First-principles data

crystal & symmetry & system & theory & remark & result \\
\hline
c-Si & - & Te$_\text{Si}$-In$_\text{Si}$ complex, net magnetization 0 μB (q = +1), 1 μB (q = 0) & HISS & depends on the cell's size; such values missed their lab check & luminescence band width at 0 K for capture of a hole by the defect with charge 0 0.06 eV \\
wurtzite GaN & P6$_3$mc, No. 186 & Zn$_\text{Ga}$-Be$_\text{Ga}$ complex, net magnetization 1 μB (q = -1), 0 μB (q = -2) & HSE & the pair isn't bound at some charges; such values missed their lab check & photoluminescence linewidth at 0 K for recombination of a conduction-band electron with the defect in charge state -1 0.46 eV; luminescence band width at 0 K for capture of a hole by the defect with charge -2 0.31 eV \\
4H-SiC & - & Cl$_\text{C}$-As$_\text{Si}$ complex, at the hexagonal Si site and the quasi-cubic C site, total magnetic moment 0 μB (charge +2) and 1 μB (charge +1), metastable state of charge +1 & r²SCAN & such values missed their lab check & luminescence band width at 0 K for capture of a hole by the defect with charge +1 0.44 eV \\
zinc-blende AlAs & - & point defect O$_\text{As}$, net magnetization 0 μB (q = +1), 1 μB (q = 0) & DD-r²SCAN & such values missed their lab check & photoluminescence linewidth at 0 K for recombination of a conduction-band electron with the defect in charge state +1 0.15 eV; luminescence band width at 0 K for capture of a hole by the defect with charge 0 0.27 eV \\
wurtzite AlN & P6$_3$mc, No. 186 & point defect Re$_\text{Al}$, net magnetization 0 μB (q = +4), 1 μB (q = +3) & HSE & an unsure charge correction; such values missed their lab check & photoluminescence linewidth at 0 K for recombination of a conduction-band electron with the defect in charge state +4 0.54 eV \\
monoclinic ZrO$_2$ & P2$_1$/c, No. 14 & point defect C$_\text{i}$, total magnetic moment 0 μB for q = +4 and 1 μB for q = +3, metastable configuration at q = +4 & HISS & one charge is never the lowest (negative U); such values missed their lab check & photoluminescence linewidth at 0 K for recombination of a conduction-band electron with the defect in charge state +4 0.53 eV \\
α-Al$_2$O$_3$ & - & point defect N$_\text{O}$, net magnetization 0 μB (q = +3), 1 μB (q = +2) & HSE & it has rearranged away from the named sites; a lower electronic state was found; such values missed their lab check & photoluminescence linewidth at 0 K for recombination of a conduction-band electron with the defect in charge state +3 1.15 eV \\
ordered Hf$_{0.5}$Zr$_{0.5}$O$_2$ & Pc, No. 7 & point defect O$_\text{i}$, net magnetization 1 μB (q = +1), 0 μB (q = 0) & HSE & one charge is never the lowest (negative U); such values missed their lab check & photoluminescence linewidth at 0 K for recombination of a conduction-band electron with the defect in charge state +1 0.58 eV \\
monoclinic HfO$_2$ & - & Ti$_\text{Hf}$-Mg$_\text{Hf}$ complex, total magnetic moment 0 μB for q = 0 and 1 μB for q = -1, metastable configuration at q = -1 & HSE & one charge is never the lowest (negative U); the host also self-traps holes; such values missed their lab check & luminescence band width at 0 K for capture of a hole by the defect with charge -1 0.58 eV \\
beta-Ga$_2$O$_3$ & C2/m, No. 12 & H$_\text{i}$-V$_\text{Ga}$ complex, Ga site with O coordination number 4 and average bond distance 1.84 Å, supercell moment 1 μB for charge -1, 0 μB for charge -2, metastable atomic arrangement for charge -1 & DD-r²SCAN & such values missed their lab check & photoluminescence linewidth at 0 K for recombination of a conduction-band electron with the defect in charge state -1 0.61 eV \\
wurtzite BeO & - & point defect B$_\text{Be}$, total magnetic moment 0 μB for q = -3 and 1 μB for q = -4, metastable configuration at q = -3 & DD-r²SCAN & the same atoms are lower as another defect; an unsure charge correction; such values missed their lab check & luminescence band width at 0 K for capture of a hole by the defect with charge -4 0.74 eV \\
cubic Y$_2$O$_3$ & Ia$\bar{3}$, No. 206 & point defect Ti$_\text{Y}$, yttrium site having 6 oxygen neighbours, mean distance 2.28 Å, excess of spin-up over spin-down worth 1 μB at charge 0 and 2 μB at charge -1 & HSE & the host also self-traps holes; such values missed their lab check & luminescence band width at 0 K for capture of a hole by the defect with charge -1 0.63 eV \\